First-principles data

crystal  space group  case  method  remark  vacuum work function [eV]
Cu3AgRu2  #38  (1 1 0) facet, 4.4 Å slab  DFT (PBEsol)  -  4.92
WV  #129  (0 0 1) facet, 12.2 Å slab  DFT (PBEsol)  -  4.34
Zn2AuCa  -  film, in (010) orientation,, thickness: approx. 10 Å, indexing: ordered cell, substitution: Sr for outermost Ca  BEEF-vdW  -  2.65
Zr5NO2  -  film, in (110) orientation,, film thickness ~10 Å, plane indexed on the ordered lattice  DFT (r2SCAN)  -  3.11
CuAgYLa  #99  (1 1 0) facet, 10.0 Å slab  r2SCAN+SOC  -  2.97
SnZrScC  #187  (11-20) facet, 6.7 Å slab  r2SCAN+D3(BJ)-ATM  -  3.08
Ti2NbC3  #164  (10-10) facet, 5.3 Å slab  hybrid DFT (HSE06)  -  3.91
ReWSe2S2  -  2D form  SCAN  doubtful  4.31
IrRh2CoAl4  R-3m  (10-10) surface, 4.8 Å film  DFT (PBEsol)  doubtful: this method may have relaxed the cell to another structure than the given one  4.61
NiPd2Te2  #72  (0 1 0) facet, 11.3 Å slab  hybrid DFT (HSE06)  -  4.73
Rb2NaP  P63/mmc  (10-10) surface, 18.2 Å film  DFT (r2SCAN)  -  2.23
CuPdIrTi  #216  (1 1 0) facet, 6.4 Å slab  DFT (PBEsol)  -  4.72
Y5GeTe4  -  film, in (001) orientation,, thickness ≈ 9 Å, Sc substituted for the outermost Y  DFT (PBEsol)  -  3.53
SrScHfPt2  -  (100) film, about 9 Å thick, with Au for the outermost Pt  DFT (PBEsol)  -  3.57
Al3Cr  #194  (0001) facet, 4.5 Å slab  hybrid DFT (HSE06)  doubtful  4.19
RuTi2  #139  (1 0 0) facet, 6.1 Å slab  DFT (r2SCAN)  -  3.65